- the aqueous cleavage of the Si-H bond of Si-H on the dimer of a nine-atom cage cut from Si(100) and capped with H (a cluster model of silicon) by water, 3 further explicit waters, in pure water, associative path: PBE0-D3(BJ)/SMD//B3LYP-D4 (remark: this method missed its lab check) relative Gibbs energy of the pre-reactive complex (25 °C, separated reactants as zero) 20.5 kJ mol⁻¹, free energy of the adduct intermediate relative to the isolated reactants at 25 °C 110.0 kJ mol⁻¹, free energy of the second transition state (Si–H bond breaking with 2 hydrogen transfers) with respect to the isolated reactants at 25 °C 124.2 kJ mol⁻¹, ΔG of the product complex vs. separated reactants (25 °C) -16.8 kJ mol⁻¹
- aqueous-phase B–O bond scission by H2O in the BF2–OSi(OH)3 cluster model of borosilicate glass, +3 explicit H2O, pure H2O, associative: DLPNO-CCSD(T)/CBS//B3LYP-D4 plus ωB97M-V/SMD solvation (remark: this method missed its lab check) relative Gibbs energy of the pre-reactive complex (25 °C, separated reactants as zero) 7.9 kJ mol⁻¹, ΔG(INT1, adduct) at 25 °C relative to separated reactants -30.7 kJ mol⁻¹, free energy at 25 °C of the second activated complex (3 hydrogen transfers) relative to the sum of the individual reactant free energies -4.0 kJ mol⁻¹, free energy of intermediate 2 (an adduct) with respect to the isolated reactants at 25 °C -7.4 kJ mol⁻¹, ΔG(separated reactants → B-O cleavage TS3) at 25 °C 11.9 kJ mol⁻¹, ΔG of the product complex vs. separated reactants (25 °C) -16.8 kJ mol⁻¹
- aqueous cleavage of the Ge-Ge bond of Ge(GeH3)(OH)2-GeH3 (a cluster model of germanium) by HF with H3O⁺, associative mechanism, 3 additional explicit waters, preformed etchant complex at 1 mol/L: ωB97M-V/C-PCM//B3LYP-D4 (remark: this method missed its lab check) relative Gibbs energy of the pre-reactive complex (25 °C, separated reactants as zero) 2.4 kJ mol⁻¹, ΔG‡(TS1) relative to separated reactants (Ge–F formation + 2 H transfers, 25 °C) 26.6 kJ mol⁻¹, ΔG(INT1, adduct) at 25 °C relative to separated reactants -0.7 kJ mol⁻¹, Gibbs energy at 25 °C of the second activated complex (Ge–Ge bond scission and 2 hydrogen transfers) taking the separated reactants as zero 158.9 kJ mol⁻¹, Gibbs energy of the 2nd intermediate with respect to the infinitely separated reactants at 25 °C (bond ruptured, new group attached to the centre) 162.1 kJ mol⁻¹, ΔG of the product complex vs. separated reactants (25 °C) -0.4 kJ mol⁻¹
- aqueous oxidation of the Si-Si bond of Si(BH3⁻)(SiH3)(OH)-SiH3 (a cluster model of silicon with boron) by HO2⁻, with 3 extra water molecules treated explicitly, 1 mol L⁻¹ etchant, oxidation via a multistep mechanism: ωB97M-V/C-PCM//B3LYP-D4 (remark: this method missed its lab check; continuum solvation is poor at so high a charge) relative Gibbs energy of the pre-reactive complex (25 °C, separated reactants as zero) 14.4 kJ mol⁻¹, G(TS1) − G(separated reactants) for Si–O formation at 25 °C 31.9 kJ mol⁻¹, intermediate Gibbs free energy w.r.t. reactants at infinite separation (unbroken bond, 25 °C) 26.5 kJ mol⁻¹, ΔG(isolated reactants → TS2) at 25 °C (Si-O forms while Si-Si and O-O break in TS2) 55.6 kJ mol⁻¹, ΔG of the product complex vs. separated reactants (25 °C) -509.7 kJ mol⁻¹
- Si–Si oxidation reaction between the ClO⁻ anion and the Si(SiH3)F2–SiH3 molecular cluster model of silicon in water, with 3 extra water molecules treated explicitly, 1 mol L⁻¹ etchant, oxidation via a multistep mechanism: r²SCAN-D4/SMD//B3LYP-D4 (remark: this method missed its lab check) relative Gibbs energy of the pre-reactive complex (25 °C, separated reactants as zero) 31.4 kJ mol⁻¹, free energy of the adduct intermediate relative to the isolated reactants at 25 °C -19.9 kJ mol⁻¹, Gibbs energy of the second transition state relative to the separated reactants (Si-O forms, Si-Si breaks and O-Cl breaks, 25 °C) -21.6 kJ/mol, ΔG of the product complex vs. separated reactants (25 °C) -496.5 kJ mol⁻¹
- reaction [In(OH)3–NH2]⁻(aq) + H3PO4(aq) (In–N cleavage, cluster model of InN in alkali), explicit solvation by 3 further H2O, 1 mol dm⁻³ etchant, mechanism in which the metal first coordinates the new ligand: r²SCAN-D4/SMD//B3LYP-D4 (remark: this method missed its lab check; includes the metal's uptake of water; the metal may hold too few waters) relative Gibbs energy of the pre-reactive complex (25 °C, separated reactants as zero) -135.0 kJ mol⁻¹, G(TS1) − G(separated reactants) for In–O formation at 25 °C -120.8 kJ mol⁻¹, Gibbs free energy change from the separated reactants to the bond-intact intermediate bearing a new non-water ligand on the metal center at 25 °C -154.5 kJ mol⁻¹, G_rel(TS2) at 25 °C (In–N bond rupture, isolated reactants = 0) -102.7 kJ mol⁻¹, ΔG of the product complex vs. separated reactants (25 °C) -128.4 kJ mol⁻¹
- the aqueous cleavage of the Ge-H bond of Ge(GeH3)(OH)2-H (a cluster model of germanium) by OH⁻, 3 further explicit waters, etchant at 1 mol/L, associative path: ωB97M-V/C-PCM//B3LYP-D4 (remark: this method missed its lab check) relative Gibbs energy of the pre-reactive complex (25 °C, separated reactants as zero) 6.3 kJ mol⁻¹, G(TS1) − G(separated reactants) for Ge–O formation at 25 °C 28.3 kJ mol⁻¹, ΔG(INT1, adduct) at 25 °C relative to separated reactants 12.1 kJ mol⁻¹, G_rel(TS2) at 25 °C (Ge–H bond rupture, isolated reactants = 0) 83.2 kJ mol⁻¹, Gibbs energy of the 2nd intermediate with respect to the infinitely separated reactants at 25 °C (bond ruptured, new group attached to the centre) 71.1 kJ mol⁻¹, relative free energy of TS3 (2 H transfers, 25 °C, isolated reactants = 0) 83.3 kJ mol⁻¹
- reaction of Si(OH)3–NHBH2 (model compound for SiBN) with HF and the H3O⁺ ion that cleaves the Si–N linkage in water, associative mechanism, 3 additional explicit waters, preformed etchant complex at 1 mol/L: PBE0-D3(BJ)/SMD//B3LYP-D4 (remark: this method missed its lab check) relative Gibbs energy of the pre-reactive complex (25 °C, separated reactants as zero) 22.0 kJ mol⁻¹, ΔG‡(TS1) relative to separated reactants (Si–F formation + 3 H transfers, 25 °C) 64.4 kJ mol⁻¹, ΔG(INT1, adduct) at 25 °C relative to separated reactants 22.0 kJ mol⁻¹, free energy at 25 °C of the second activated complex (2 hydrogen transfers) relative to the sum of the individual reactant free energies 62.6 kJ mol⁻¹, free energy of intermediate 2 (an adduct) with respect to the isolated reactants at 25 °C 58.9 kJ mol⁻¹, Gibbs free energy of the third intermediate (adduct) relative to the separated reactants at 25 °C 26.0 kJ mol⁻¹
- Si-O cleavage by H3PO4(aq) in SiH(SiH3)2-OH (cluster model of Si), 3 more waters included explicitly, 1 mol dm⁻³ etchant, proceeds directly with no adduct: PBE0-D3(BJ)/SMD//B3LYP-D4 (remark: this method missed its lab check) relative Gibbs energy of the pre-reactive complex (25 °C, separated reactants as zero) 22.4 kJ mol⁻¹, Gibbs free energy of the transition state (Si–O formation, Si–O cleavage and 3 H transfers) relative to the separated reactants at 25 °C 56.5 kJ mol⁻¹, ΔG of the product complex vs. separated reactants (25 °C) 6.9 kJ mol⁻¹
- H2F3⁻-mediated Si–O bond scission in the SiO2 model cluster Si(OSiH3)2F-OSiH3 in water, 1 M etchant, 3 more waters treated explicitly, associative channel: ωB97M-V/SMD//B3LYP-D4 (remark: this method missed its lab check) relative Gibbs energy of the pre-reactive complex (25 °C, separated reactants as zero) 27.7 kJ mol⁻¹, G_rel of the Si–F bond-forming, H-transfer transition state TS1 (25 °C, zero at separated reactants) 44.7 kJ mol⁻¹, free energy of the adduct intermediate relative to the isolated reactants at 25 °C 13.8 kJ mol⁻¹, ΔG(TS2, Si–O cleavage + 2 H transfers) vs. separated reactants at 25 °C 45.2 kJ mol⁻¹, ΔG of the product complex vs. separated reactants (25 °C) 0.1 kJ mol⁻¹
- acid hydrolysis of the V–O bond in the V2O5 cluster model VO(OH)2-OVO(OH)2 by aqueous H3O⁺, 3 more waters included explicitly, 1 mol dm⁻³ etchant, proceeds by hydrolysis: ωB97M-V/C-PCM//B3LYP-D4 (remark: this method missed its lab check; probably too high, as the hydronium must stay beside the bond; includes the metal's uptake of water; the metal may hold too few waters; forms with a further bridge, which can be much lower, were left out) relative Gibbs energy of the pre-reactive complex (25 °C, separated reactants as zero) 72.7 kJ mol⁻¹, Gibbs energy of the activated complex for vanadium–oxygen bond rupture minus that of the isolated reactants at 25 °C 83.7 kJ mol⁻¹, ΔG of the product complex vs. separated reactants (25 °C) 68.5 kJ mol⁻¹
- wet-etch step in which HF in water breaks the Si-N bond of the SiCN cluster model Si(CH3)3-NHSiH3, 1 M etchant, 3 more waters treated explicitly, associative channel: ωB97M-V/SMD//B3LYP-D4 (remark: this method missed its lab check) relative Gibbs energy of the pre-reactive complex (25 °C, separated reactants as zero) 21.4 kJ mol⁻¹, G(TS1) − G(separated reactants) for Si–F formation at 25 °C 41.7 kJ mol⁻¹, free energy of the adduct intermediate relative to the isolated reactants at 25 °C 0.1 kJ mol⁻¹, G_rel(TS2) at 25 °C (Si–N bond rupture, isolated reactants = 0) 0.8 kJ mol⁻¹, ΔG of the product complex vs. separated reactants (25 °C) -27.7 kJ mol⁻¹
- the aqueous cleavage of the B-N bond of B(OH)2-NHSiH3 (a cluster model of SiBN) by HF, 3 further explicit waters, etchant at 1 mol/L, associative path: ωB97M-V/SMD//B3LYP-D4 (remark: this method missed its lab check) relative Gibbs energy of the pre-reactive complex (25 °C, separated reactants as zero) 20.8 kJ mol⁻¹, G_rel of the B–F bond-forming, H-transfer transition state TS1 (25 °C, zero at separated reactants) 72.1 kJ mol⁻¹, ΔG(INT1, adduct) at 25 °C relative to separated reactants 54.3 kJ mol⁻¹, free energy at 25 °C of the second activated complex (2 hydrogen transfers) relative to the sum of the individual reactant free energies 57.3 kJ mol⁻¹, free energy of intermediate 2 (an adduct) with respect to the isolated reactants at 25 °C -2.6 kJ mol⁻¹, ΔG(separated reactants → B-N cleavage TS3) at 25 °C 11.4 kJ mol⁻¹
- the aqueous cleavage of the Si-N bond of Si(NHSiH3)2F-NHSiH3 (a cluster model of silicon nitride) by water (helped by H2SO4), 3 further explicit waters, etchant at 1 mol/L, its parts already together, associative path: r²SCAN-D4/SMD//B3LYP-D4 (remark: this method missed its lab check) relative Gibbs energy of the pre-reactive complex (25 °C, separated reactants as zero) 24.6 kJ mol⁻¹, ΔG(INT1, adduct) at 25 °C relative to separated reactants 6.3 kJ mol⁻¹, free energy of the hydrogen-transfer transition state TS2 with respect to the isolated reactants at 25 °C 14.0 kJ mol⁻¹, free energy of intermediate 2 (an adduct) with respect to the isolated reactants at 25 °C 13.6 kJ mol⁻¹, ΔG‡ for Si-O bond formation via TS3 measured from the separated reactants at 25 °C 36.0 kJ mol⁻¹, Gibbs free energy of the third intermediate (adduct) relative to the separated reactants at 25 °C -1.8 kJ mol⁻¹
- Si-Si oxidation in the Si(SiH3)2(OH)-SiH3 silicon cluster model by H2O2(aq), with 2 extra water molecules treated explicitly, 1 mol L⁻¹ etchant, oxidation via a multistep mechanism: LC-ωPBE-D3(BJ)/SMD//B3LYP-D4 (remark: this method missed its lab check) relative Gibbs energy of the pre-reactive complex (25 °C, separated reactants as zero) 17.6 kJ mol⁻¹, free energy of the adduct intermediate relative to the isolated reactants at 25 °C 98.7 kJ mol⁻¹, free energy of the second transition state (Si–O bond forming, Si–Si and O–O bonds breaking, hydrogen transfer) with respect to the isolated reactants at 25 °C 126.9 kJ mol⁻¹, ΔG of the product complex vs. separated reactants (25 °C) -496.0 kJ mol⁻¹
- Si-Si oxidation in the Si(SiH3)F2-SiH3 silicon cluster model by H2SO5(aq), 3 extra explicit H2O, preassociated etchant at 1 mol/L, multistep oxidation: r²SCAN-D4/SMD//B3LYP-D4 (remark: this method missed its lab check; a structure keeps a stray imaginary mode) relative Gibbs energy of the pre-reactive complex (25 °C, separated reactants as zero) 26.1 kJ mol⁻¹
- reaction in which H3PO4 in water splits the Si–N bond of Si(NH2)-NH at one vertex of a Si4(NH)6 cage mimicking silicon nitride (all other vertices bearing H), 3 more waters included explicitly, 1 mol dm⁻³ etchant, proceeds directly with no adduct: r²SCAN-D4/SMD//B3LYP-D4 (remark: this method missed its lab check) relative Gibbs energy of the pre-reactive complex (25 °C, separated reactants as zero) -16.7 kJ mol⁻¹, Gibbs energy at 25 °C of the activated complex (forming Si···O, breaking Si···N) minus that of the isolated reactants 5.2 kJ mol⁻¹, ΔG of the product complex vs. separated reactants (25 °C) -152.7 kJ mol⁻¹
- the aqueous cleavage of the Si-O bond of SiF3-OSi(NH2)3 (a cluster model of silicon oxynitride) by F⁻, 3 further explicit waters, etchant at 1 mol/L, associative path: r²SCAN-D4/SMD//B3LYP-D4 (remark: this method missed its lab check) relative Gibbs energy of the pre-reactive complex (25 °C, separated reactants as zero) 30.2 kJ mol⁻¹, ΔG(INT1, adduct) at 25 °C relative to separated reactants -27.4 kJ mol⁻¹, ΔG_TS2 relative to the free reactants (Si-O bond forming, T = 25 °C) -2.5 kJ mol⁻¹, free energy of intermediate 2 (an adduct) with respect to the isolated reactants at 25 °C -21.2 kJ mol⁻¹, ΔG(TS3, H transfer) vs. separated reactants at 25 °C -23.4 kJ mol⁻¹, Gibbs free energy of the third intermediate (adduct) relative to the separated reactants at 25 °C -35.1 kJ mol⁻¹
- hydrolytic cleavage of the Si–O bond in aqueous Si(CH3)3-OCH2CH3, 3 additional explicit water molecules, pure water, direct pathway without an adduct: DLPNO-CCSD(T)/CBS//B3LYP-D4 plus ωB97M-V/SMD solvation (remark: this method missed its lab check) relative Gibbs energy of the pre-reactive complex (25 °C, separated reactants as zero) 22.1 kJ mol⁻¹, Gibbs free energy of the transition state (Si–O formation, Si–O cleavage and 4 H transfers) relative to the separated reactants at 25 °C 160.0 kJ mol⁻¹, ΔG of the product complex vs. separated reactants (25 °C) 17.0 kJ mol⁻¹
- aqueous Si(OH)3-F + H2O reaction (Si-F cleavage), +3 explicit H2O, pure H2O, associative: DLPNO-CCSD(T)/CBS//B3LYP-D4 plus ωB97M-V/SMD solvation (remark: this method missed its lab check) relative Gibbs energy of the pre-reactive complex (25 °C, separated reactants as zero) 10.7 kJ mol⁻¹, ΔG‡(TS1) relative to separated reactants (Si–O formation + 2 H transfers, 25 °C) 70.9 kJ mol⁻¹, free energy of the adduct intermediate relative to the isolated reactants at 25 °C 55.9 kJ mol⁻¹, G_rel(TS2) at 25 °C (Si–F bond rupture, isolated reactants = 0) 88.1 kJ mol⁻¹, ΔG of the product complex vs. separated reactants (25 °C) 35.7 kJ mol⁻¹
- F⁻-induced rupture of the Si–Si bond in the model silicon cluster SiH(SiH3)2-SiH3 in water with NH4⁺ present, associative mechanism, 3 additional explicit waters, preformed etchant complex at 1 mol/L: PBE0-D3(BJ)/SMD//B3LYP-D4 (remark: this method missed its lab check) relative Gibbs energy of the pre-reactive complex (25 °C, separated reactants as zero) 29.2 kJ mol⁻¹, G(TS1) − G(separated reactants) for Si–F formation at 25 °C 73.5 kJ mol⁻¹, ΔG(INT1, adduct) at 25 °C relative to separated reactants 63.7 kJ mol⁻¹, Gibbs energy of the second transition state relative to the separated reactants (Si-O forms and Si-Si breaks, 25 °C) 132.3 kJ/mol, Gibbs energy of the 2nd intermediate with respect to the infinitely separated reactants at 25 °C (bond ruptured, new group attached to the centre) 131.1 kJ mol⁻¹, ΔG(TS3, H transfer) vs. separated reactants at 25 °C 126.8 kJ mol⁻¹
- aqueous cleavage of the Si-H bond of SiH-H on an edge of a ten-atom cage cut from silicon and capped with H, as on a (100) face (a cluster model of silicon) by OH⁻, 1 M etchant, 3 more waters treated explicitly, associative channel: ωB97M-V/C-PCM//B3LYP-D4 (remark: this method missed its lab check) relative Gibbs energy of the pre-reactive complex (25 °C, separated reactants as zero) 38.1 kJ mol⁻¹, G(TS1) − G(separated reactants) for Si–O formation at 25 °C 46.5 kJ mol⁻¹, ΔG(INT1, adduct) at 25 °C relative to separated reactants 13.0 kJ mol⁻¹, G_rel(TS2) at 25 °C (Si–H bond rupture, isolated reactants = 0) 67.5 kJ mol⁻¹, Gibbs energy of the 2nd intermediate with respect to the infinitely separated reactants at 25 °C (bond ruptured, new group attached to the centre) 49.7 kJ mol⁻¹, ΔG of the product complex vs. separated reactants (25 °C) -62.1 kJ mol⁻¹
- the aqueous cleavage of the Si-N bond of Si(NH2)(OH)2-N(SiH3)2 (a cluster model of silicon nitride) by acid hydrolysis with H3O⁺, 3 further explicit waters, etchant at 1 mol/L, associative path: PBE0-D3(BJ)/SMD//B3LYP-D4 (remark: this method missed its lab check) relative Gibbs energy of the pre-reactive complex (25 °C, separated reactants as zero) -13.3 kJ mol⁻¹, G(TS1) − G(separated reactants) for Si–O formation at 25 °C 9.1 kJ mol⁻¹, ΔG(INT1, adduct) at 25 °C relative to separated reactants -0.7 kJ mol⁻¹, free energy of intermediate 2 (an adduct) with respect to the isolated reactants at 25 °C 4.8 kJ mol⁻¹, ΔG(TS3, H transfer) vs. separated reactants at 25 °C 24.3 kJ mol⁻¹, Gibbs free energy of the third intermediate (adduct) relative to the separated reactants at 25 °C -7.1 kJ mol⁻¹
- acid hydrolysis of the B-O bond in B(OH)2-OSi(OH)3 (a borosilicate glass cluster model) with H3O⁺ in aqueous solution, 1 further explicit water, etchant at 1 mol/L, associative path: r²SCAN-D4/SMD//B3LYP-D4 (remark: this method missed its lab check; with so few waters the separated reactants lie too high, so the etchant seems too reactive) relative Gibbs energy of the pre-reactive complex (25 °C, separated reactants as zero) 16.2 kJ mol⁻¹, G(TS1) − G(separated reactants) for B–O formation at 25 °C 55.8 kJ mol⁻¹, ΔG(INT1, adduct) at 25 °C relative to separated reactants 47.2 kJ mol⁻¹, free energy of intermediate 2 (an adduct) with respect to the isolated reactants at 25 °C 72.0 kJ mol⁻¹, Gibbs free energy of TS3 (B-O bond cleavage and H transfer) relative to the separated reactants at 25 °C 72.3 kJ mol⁻¹, ΔG of the product complex vs. separated reactants (25 °C) 31.8 kJ mol⁻¹